When fluorite-type BaF2 (-3% biaxial strain in the (111) plane) is calculated with GGA-PBEsol, the minimum optical phonon frequency ω_min at the Γ point (imaginary modes negative) is 182.6 cm-1, the mean κ_lat (T = 300 K) is 8.593 W/m-K, the lattice thermal conductivity κ⊥ (normal to c) at 300 K is 8.973 W/m-K, the lattice contribution to the c-axis thermal conductivity at 300 K is 7.832 W/m-K and the mean κ_lat of the monoisotopic crystal at T = 300 K is 8.622 W/m-K. Experimentally, unstrained BaF2 (Fm-3m) has a thermal conductivity of 11.7 W/(m K) and a thermal conductivity of 11.72 W/(m K) (single crystal). Experimentally, unstrained BaF2 (fluorite, Fm-3m) has a thermal conductivity of 0.11 W/(cm K) (single crystal, 323 K). When AlB2P2As (space group #119) is calculated with DFT-LDA, the bulk modulus K is 126 GPa. When ordered Sn0.25Si0.75 (space group #156) is calculated with GGA-PBEsol, the minimum optical phonon frequency ω_min at the Γ point (imaginary modes negative) is 45.07 cm-1. We ran GGA-PBEsol on HfSiSe4 (space group I41/amd) and found that its cell volume per atom is 24.0 Å^3/atom.